DFT results

compound	symmetry	system	functional	remark	result
MnNi3	P63/mmc	Fe substituting for Mn, 1 in 6	r²SCAN+rVV10	-	ΔE$_{sub}$ 0.25 eV
UCrO$_4$	P2$_1$/c	(001) face, slab thickness = 5.3 Å	PBEsol	-	γ$_{surf}$ 1.03 J m⁻²
Ga3AlN4	R3m	C substituting for N (site 4 of 4), 1 in 16	PBEsol	doubtful	total spin magnetic moment of the cell 0.465 μ_B; maximum local spin moment 0.189 μ_B
orthorhombic SrSnO$_3$	Pnma	yttrium substituting for strontium (YSr), site fraction 1/8	r2SCAN	-	ΔE$_{sub}$ -0.34 eV
ScTi$_3$	Pmmn	neutral scandium antisite on the titanium site (ScTi) (site 1 of 2), simulation box of 32 atoms	vdW-DF	-	average DOS within approximately ±0.4 eV of the Fermi level 1.297 states/eV per atom
MnFe$_2$Ge	F$\bar{4}$3m	(110) face, slab thickness = 4.0 Å	HSE06	-	average DOS within approximately ±0.2 eV of the Fermi level 0.265 states/eV per atom; electron spin polarization in an energy window around E$_F$ -1.56 %; maximum local spin moment 3.896 μ_B
Pt$_3$Ag$_2$	R$\bar{3}$m	-	PET-OMat-S (machine-learned potential)	without LO-TO splitting	highest optical phonon frequency at Γ 172 cm^-1
Y3C2	R-3m	(11-20) surface, 5.4 Å film	HSE06	-	calculated band gap E$_g$ 0.00 eV
Y$_3$GeTe$_2$	Immm	(100) face, slab thickness = 4.2 Å	SOGGA	-	work function Φ 3.29 eV
chalcopyrite CuInTe$_2$	-	bismuth substituting for tellurium (BiTe), site fraction 1/16	PBEsol+D3	doubtful	total spin magnetic moment of the cell 0.473 μ_B; maximum local spin moment 0.124 μ_B
inverse Heusler Fe$_2$CoGe	-	cadmium substituting for germanium (CdGe), site fraction 1/8	PBEsol	-	ΔE$_{sub}$ 2.09 eV
Sc$_2$Se$_3$	P$\bar{3}$m1	two-dimensional structure, 1 ML	r²SCAN+D3(BJ)	-	IP 6.66 eV
ScAl$_2$CNO	R$\bar{3}$m	arsenic substituting for oxygen (AsO), site fraction 1/8	r²SCAN+D3(BJ)-ATM	-	ΔE$_{sub}$ 8.43 eV
Ti3Co4Cu	R-3m	Fe substituting for Co (next to 6 Co, 3 Cu and 5 Ti), 1 in 16	PBEsol	doubtful: the cells may be in different spin or electronic states, so their differences needn't come from the stated change	ΔE$_{sub}$ 0.14 eV
Zr$_2$AlN	R$\bar{3}$m	(11$\bar{2}$0) face, slab thickness = 8.0 Å	PET-OMAD-S (machine-learned potential)	-	γ$_{surf}$ 2.01 J m⁻²
WPO$_5$	C2/c	nitrogen substituting for oxygen (NO) (site 3 of 3), site fraction 1/20	HSE06	-	average DOS within approximately ±0.4 eV of the Fermi level 0.187 states/eV per atom
V$_3$Mo$_2$Ru	Cmmm	(010) face, slab thickness = 12.8 Å	HSE06	-	work function Φ 4.46 eV
CoNiCu$_2$	P3m1	gallium substituting for nickel (GaNi) (next to 3 Co, 3 Cu and 6 Ni), dopant: Ga, 12.5%	r2SCAN	-	average DOS within approximately ±0.4 eV of the Fermi level 0.607 states/eV per atom; electron spin polarization in an energy window around E$_F$ -39.71 %; total spin magnetic moment of the cell 16.38 μ_B; maximum local spin moment 1.929 μ_B
Ba$_2$Pd$_4$ZnAs$_3$	P$\bar{4}$m2	-	r2SCAN	-	average DOS within approximately ±0.4 eV of the Fermi level 0.468 states/eV per atom
Ir2Co5	R-3m	Rh substituting for Co (site 2 of 3), 20% Rh	optB88-vdW	-	average DOS within approximately ±0.4 eV of the Fermi level 1.420 states/eV per atom; electron spin polarization in an energy window around E$_F$ -15.32 %; total spin magnetic moment of the cell 6.407 μ_B; maximum local spin moment 1.514 μ_B
Fe$_4$Ge	I4/m	-	SevenNet-l3i5 (machine-learned potential)	doubtful: it relaxed to a cell whose proportions differ from the given one's by over 8%	elastic tensor component C$_{44}$ 92.75 GPa; Poisson's ratio (Voigt–Reuss–Hill average) 0.360; isotropic aggregate V$_P$ 4.810 km/s; polycrystalline transverse sound velocity 2.247 km/s; Debye characteristic temperature from elastic data 328.0 K
Na$_2$ScCrO$_4$	P2/m	-	LDA	-	calculated maximum gap around the Fermi energy 1.145 eV; calculated occupied-unoccupied gap 1.145 eV
BeCd2SeTe2	I-4m2	(100) surface, 6.4 Å film	HSE06	-	calculated minimum direct energy gap 2.186 eV
MnPt$_3$Sb$_8$	R$\bar{3}$	(0001) face, slab thickness = 3.7 Å	HSE06	not the ground state; doubtful: it includes the strain energy of another functional's geometry	γ$_{surf}$ 0.56 J m⁻²
ScZr$_2$Co	Pnma	-	MACE-MPA-0 (machine-learned potential)	-	volume 20.3 Å³/atom
SrS$_3$	Aea2	(100) face, slab thickness = 13.5 Å	r2SCAN	-	γ$_{surf}$ 0.33 J m⁻²
Zr$_3$GeO$_8$	I$\bar{4}$2m	phosphorus substituting for germanium (PGe), site fraction 1/4	r2SCAN	-	total spin magnetic moment of the cell 1 μ_B; maximum local spin moment 0.222 μ_B
RbNaAgSb	P2$_1$/m	neutral silver antisite on the antimony site (AgSb), simulation box of 32 atoms	revTPSS	doubtful	total spin magnetic moment of the cell 0.206 μ_B; maximum local spin moment 0.008 μ_B
CaCuBN	P4/nmm	Pb substituting for Ca, 1 in 8	LDA	-	average DOS within approximately ±0.4 eV of the Fermi level 0.266 states/eV per atom
Na$_2$GaBO$_4$	I$\bar{4}$	-	BLYP	-	volume 11.3 Å³/atom
Co$_3$Cu	R$\bar{3}$m	(11$\bar{2}$0) face, slab thickness = 3.7 Å	AM05	-	average DOS within approximately ±0.2 eV of the Fermi level 1.353 states/eV per atom; maximum local spin moment 1.907 μ_B
KMgSbBr$_6$	P312	-	HSE06	-	formation energy per atom -1.32 eV atom⁻¹